DFT results

Compound	System	Functional	Remark	Result
bare Mo(110)	H2 adsorbed on a full inhibitor layer of benzenethiol (bound by PhSH → C6H5* + S* + ½ H2; 2.0 per nm²), 1.54 nm² cell, gas at 10 Pa	transition-state theory on rev-vdW-DF2//r2SCAN+rVV10	r2SCAN+rVV10 missed its lab check on layers' densities and losses	log10 of the equilibrium fractional coverage by the intact molecule, ignoring reactions (250 °C) -7.6
monoclinic ZrO2(-111), hydroxylated (4.5 bridging OH per nm²)	H2O adsorbed on a full inhibitor layer of (dimethylamino)trimethylsilane (bound by SiMe3(NMe2) + H* → SiC3H9* + C2H7N; 3.0 per nm²), surface cell area 1.33 nm², p = 10 Pa	transition-state theory on rev-vdW-DF2//r2SCAN+rVV10	r2SCAN+rVV10 missed its lab check on layers' densities and losses	log10 of the equilibrium fractional coverage by the intact molecule, ignoring reactions (250 °C) -6.2
Cu2O(100) with 5.6 bridging OH/nm² (model of native copper oxide)	acetic acid adsorbed, surface cell area 1.43 nm², p = 10 Pa	transition-state theory on r2SCAN+rVV10	not checked against measurements	log10 of the equilibrium fractional coverage by the intact molecule, ignoring reactions (250 °C) -4.6
amorphous SiO2 with 4.1 OH per nm²	MoCl5 adsorbed on a full inhibitor layer of butyltrihydroxysilane (bound by Si(nBu)(OH)3 + H* → SiC4H11O2* + H2O; 2.8 per nm²), less one molecule per cell,, 1.45 nm² cell, gas at 10 Pa	transition-state theory on HSE06-D3(BJ)//r2SCAN+rVV10	not checked against measurements; one patch of a glass that a learned potential made; the slab has a lower form; with estimated vibrations	log10 of the equilibrium fractional coverage by the intact molecule, ignoring reactions (400 °C) -4.0
amorphous Si3N4 with 4.3 NH2 and 4.3 NH per nm²	MoOF4 adsorbed on a full inhibitor layer of acetic acid (bound by AcOH + NH2* → C2H3O2* + NH3; 4.3 per nm²), less one molecule per cell,, 1.16 nm² cell, gas at 10 Pa	transition-state theory on optB88-vdW//r2SCAN+rVV10	not checked against measurements; one patch of a glass that a learned potential made; the slab has a lower form; with estimated vibrations	log10 of the equilibrium fractional coverage by the intact molecule, ignoring reactions (400 °C) -3.7
a-Ta2O5 with an OH site density of 4.7 sites/nm²	MoCl5 adsorbed on a full inhibitor layer of (dimethylamino)trimethylsilane (bound by SiMe3(NMe2) + H* → SiC3H9* + C2H7N; 3.9 per nm²), surface cell area 1.27 nm², p = 10 Pa	transition-state theory on rev-vdW-DF2//r2SCAN+rVV10	not checked against measurements; one patch of a glass that a learned potential made; the slab has a lower form; with estimated vibrations	log10 of the equilibrium fractional coverage by the intact molecule, ignoring reactions (400 °C) -9.9
bare TiN(100)	MoO2Br2 adsorbed on a full inhibitor layer of butanethiol (bound by BuSH → C4H9S* + ½ H2; 5.6 per nm²), less one molecule per cell,, 1.78 nm² cell, gas at 10 Pa	transition-state theory on r2SCAN+rVV10	not checked against measurements; it binds more strongly between the inhibitors; its electronic state is in doubt; rates may be too high at low temperature; the reference layer relaxed to a lower form; with estimated vibrations	log10 of the equilibrium fractional coverage by the intact molecule, ignoring reactions (400 °C) -10.4
clean Cu(111)	trimethylaluminium adsorbed, surface cell area 0.88 nm², p = 10 Pa	transition-state theory on rev-vdW-DF2//r2SCAN+rVV10	this method missed its lab check on desorption	log10 of the equilibrium fractional coverage by the intact molecule, ignoring reactions (250 °C) -6.3
a-TiO2 with an OH site density of 4.1 sites/nm²	tricarbonyl(trimethylenemethane)ruthenium adsorbed on a full inhibitor layer of bis(dimethylamino)dimethylsilane (bound by SiMe2(NMe2)2 + H* → SiC4H12N* + C2H7N; 2.0 per nm²), surface cell area 1.46 nm², p = 10 Pa	transition-state theory on rev-vdW-DF2//r2SCAN+rVV10	not checked against measurements; one patch of a glass that a learned potential made; with estimated vibrations	log10 of the equilibrium fractional coverage by the intact molecule, ignoring reactions (250 °C) -9.7
clean W(110)	tetrakis(dimethylamido)hafnium adsorbed on a full inhibitor layer of butyl(dimethylamino)dimethylsilane (bound by SiMe2(nBu)(NMe2) → SiC8H20N* + ½ H2; 2.0 per nm²), less one molecule per cell,, surface cell area 1.48 nm², p = 10 Pa	transition-state theory on r2SCAN+rVV10	not checked against measurements; with estimated vibrations	log10 of the equilibrium fractional coverage by the intact molecule, ignoring reactions (250 °C) -7.7
a-Al2O3 with an OH site density of 7.2 sites/nm²	Mo(CO)6 adsorbed on a full inhibitor layer of acetic acid (bound by AcOH + OH* → C2H3O2* + H2O; 5.4 per nm²), surface cell area 1.11 nm², p = 10 Pa	transition-state theory on r2SCAN+rVV10	not checked against measurements; one patch of a glass that a learned potential made; the reference layer relaxed to a lower form; the slab has a lower form; with estimated vibrations	log10 of the equilibrium fractional coverage by the intact molecule, ignoring reactions (250 °C) -7.9
clean Co(0001)	tricarbonyl(trimethylenemethane)ruthenium adsorbed on a full inhibitor layer of butanethiol (bound by BuSH → C4H9S* + ½ H2; 6.1 per nm²), less one molecule per cell,, surface cell area 1.47 nm², p = 10 Pa	transition-state theory on r2SCAN+rVV10	not checked against measurements; with estimated vibrations	log10 of the equilibrium fractional coverage by the intact molecule, ignoring reactions (250 °C) -9.8
bare Ru(0001)	isopropoxodimethylaluminium adsorbed on a full inhibitor layer of acetylacetone (enol) (bound by Hacac → C5H7O2* + ½ H2; 2.5 per nm²), 1.57 nm² cell, gas at 10 Pa	transition-state theory on optB88-vdW//r2SCAN+rVV10	not checked against measurements; with estimated vibrations	log10 of the equilibrium fractional coverage by the intact molecule, ignoring reactions (250 °C) -1.0
clean C54-TiSi2(001) surface	tetrakis(dimethylamido)hafnium adsorbed on a full inhibitor layer of butanethiol (bound by BuSH → C4H9S* + H*; 5.1 per nm²), less one molecule per cell,, surface cell area 1.57 nm², p = 10 Pa	transition-state theory on optB88-vdW//r2SCAN+rVV10	not checked against measurements; the slab has a lower form; with estimated vibrations	log10 of the equilibrium fractional coverage by the intact molecule, ignoring reactions (250 °C) -6.3
H/Si(100)-(2×1) at one H per dimer atom	bis(cyclopentadienyl)dimethylhafnium adsorbed, surface cell area 1.18 nm², p = 10 Pa	transition-state theory on optB88-vdW//r2SCAN+rVV10	not checked against measurements	log10 of the equilibrium fractional coverage by the intact molecule, ignoring reactions (250 °C) -7.5
disordered RuO2 layer on Ru(0001), with 3.8 OH per nm² (a model of ruthenium's native oxide)	tricarbonyl(trimethylenemethane)ruthenium adsorbed on a full inhibitor layer of aniline (bound by aniline + OH* → C6H6N* + H2O; 3.8 per nm²), 1.57 nm² cell, gas at 10 Pa	transition-state theory on r2SCAN+rVV10	not checked against measurements; one patch of a glass that a learned potential made; with estimated vibrations	log10 of the equilibrium fractional coverage by the intact molecule, ignoring reactions (250 °C) -9.3
4H-SiC(0001) with 1 ML of H (one atop each surface Si)	bis(ethylcyclopentadienyl)ruthenium adsorbed, surface cell area 0.98 nm², p = 10 Pa	transition-state theory on optB88-vdW//r2SCAN+rVV10	not checked against measurements; crowded by its periodic images; on the hexagonally stacked one of this polytype's two terraces	log10 of the equilibrium fractional coverage by the intact molecule, ignoring reactions (250 °C) -5.2
clean Pt(111)	MoCl5 adsorbed on a full inhibitor layer of 3-hexyne (bound by hexyne → C6H9* + ½ H2; 3.0 per nm²), surface cell area 1.67 nm², p = 10 Pa	transition-state theory on r2SCAN+rVV10	not checked against measurements; each molecule is taken to wait as the bound ion; the adsorbed precursor is ionized, so this holds only at about one per cell; with estimated vibrations	log10 of the equilibrium fractional coverage by the intact molecule, ignoring reactions (400 °C) -1.2
AlN(0001), with NH2 on three in four of the top Al atoms and NH3 on the rest	Hf(NO3)4 adsorbed, 1.00 nm² cell, gas at 10 Pa	transition-state theory on optB88-vdW//r2SCAN+rVV10	not checked against measurements; the adsorbed molecule has a nearly broken bond; the polar slab has an unscreened field	log10 of the equilibrium fractional coverage by the intact molecule, ignoring reactions (250 °C) -8.5
a-HfO2 with an OH site density of 6.7 sites/nm²	tetrakis(dimethylamido)hafnium adsorbed on a full inhibitor layer of ethanol (bound by EtOH + OH* → C2H5O* + H2O; 5.9 per nm²), less one molecule per cell,, surface cell area 1.19 nm², p = 10 Pa	transition-state theory on r2SCAN+rVV10	not checked against measurements; one patch of a glass that a learned potential made; with estimated vibrations	log10 of the equilibrium fractional coverage by the intact molecule, ignoring reactions (250 °C) -8.0
bare (100)-oriented Ge surface reconstructed into a p(2×2) pattern of tilted dimers	SiH4 adsorbed, surface cell area 1.28 nm², p = 10 Pa	transition-state theory on r2SCAN+rVV10	-	log10 of the equilibrium fractional coverage by the intact molecule, ignoring reactions (250 °C) -7.1